{"formula": "tetragonal Mo5 Si3", "sg": "I4/mcm, #140", "case": "substitutional N (N_Si) in the off-centre configuration, silicon site, Wyckoff 4a", "xc": "PBEsol", "remark": "not checked against measurements", "formation energy relative to the most stable N site in the extreme Mo-rich limit, where a native defect has zero formation energy [eV]": 0.34, "formation energy relative to the most stable N site in the extreme Si-rich limit, where a native defect has zero formation energy [eV]": 1.85, "formation energy relative to the most stable N site, at the midpoint of the chemical potential range [eV]": 0.92}
{"formula": "cubic Mo", "sg": "Im-3m, #229", "case": "titanium on the molybdenum sublattice at the γus configuration for (112) slip by 1/2[11-1]", "xc": "r2SCAN", "Bader charge of Ti at the site nearest the fault plane [e]": 1.15, "nearest-neighbor distance of Ti on the site nearest the fault plane [Å]": 2.728, "titanium Bader net charge away from the fault (bulk-like site) [e]": 1.20, "shortest interatomic distance to Ti at a site far from the fault [Å]": 2.741, "relaxation volume at a bulk-like site far from the fault plane [Å³]": -0.2}
{"formula": "F-covered AlN(0001) (3 F per 4 topmost Al)", "case": "surface N atom (bonded to 4 Al; 2.2 Å below the surface's top heavy atom; one of 7 alike)", "xc": "HSE06 ΔSCF on r²SCAN+rVV10 geometries", "remark": "its lab check passed, but had no case like this; the slab has an unscreened polarization field; the slab's own field lowers the top's lines by roughly 0.55 eV against the substrate's", "XPS chemical shift of N 1s from the substrate component [eV]": 0.07}
{"formula": "the gas-phase reaction W((CH3)3CN)2(N(CH3)2)2 → W(CH3C(CH3)N)((CH3)3CN)(N(CH3)2)2 + CH3", "xc": "r²SCAN-D4//PBE0-D3(BJ)", "remark": "not checked against measurements", "reaction enthalpy ΔrH at T = 298 K [kJ mol⁻¹]": 259.0}
{"formula": "low-k organosilicate glass (SiCOH) with a 1:3 CH3:Si ratio (Si30C10O55H30 supercell)", "case": "one CH4 molecule, at the bottleneck of one simulation cell, centered 1.74 Å from the nearest atom of the unperturbed glass, shortest guest–host contact H···H 2.02 Å", "xc": "rev-vdW-DF2 on r²SCAN+rVV10 geometries", "remark": "not checked against measurements; the glass is a bond-switching model", "energy barrier for permeation from the gas phase to the highest saddle point on the most favourable path through the glass [eV]": 0.11, "migration energy Em (deepest site to the peak of the lowest-barrier path across the glass) [eV]": 0.38}
{"formula": "non-crystalline In-Zn oxide of metal composition In:Zn = 1:1", "case": "O atom (neighbours Zn at 1.97 Å (which has 3 O), In at 2.12 Å (5 O), In at 2.23 Å (5 O), In at 2.27 Å (6 O); 2.7 Å from the defect) at an O vacancy (charge +2; the missing O was bonded to 2 In and 2 Zn; nearest metals Zn at 2.3 Å, In at 2.5 Å, In at 2.7 Å, Zn at 3.1 Å and Zn at 3.2 Å)", "xc": "r²SCAN with half a core hole", "remark": "such values missed their lab check; a learned potential made the glass", "shift in the O K-edge absorption threshold with respect to the same atom without the defect [eV]": -0.14, "O K-edge XAS centroid shift vs. the same atom in the defect-free structure [eV]": -0.06}
{"formula": "third transition state in the aqueous cleavage of the Zr-O bond of Zr(OH)3-OSi(OH)3 (a cluster model of a silicate of Zr) by HF with H3O⁺", "case": "3 further explicit waters, etchant at 1 mol/L, its parts already together, a path on which the metal first binds the new group; at this point: Zr-O breaks", "xc": "B3LYP-D4/C-PCM", "Zr–O(leaving group) distance [Å]": 3.339, "magnitude of the imaginary frequency ν‡ [cm⁻¹]": 63}
{"formula": "clean Si(100)-p(2×2) with buckled dimers", "case": "surface Si atom (bonded to 3 Si, and to Zr of the adsorbate; 0.1 Å below the adsorbate-free surface's top heavy atom; one of 2 alike) beside intact adsorbed Zr(NMe2)4, surface coverage 0.85 nm⁻²", "xc": "r²SCAN ΔSCF on r²SCAN+rVV10 geometries", "remark": "its lab check passed, but had no case like this", "Si 2p3/2 XPS peak position on a binding-energy scale zeroed at the adsorbate-free surface's vacuum level and calibrated with one measured line [eV]": 103.69, "XPS chemical shift of Si 2p3/2 from the substrate component [eV]": -0.55, "initial-state part of BE(Si 2p3/2) − BE(substrate Si 2p3/2) [eV]": -0.51, "Si 2p3/2 final-state shift vs. the substrate line [eV]": -0.04}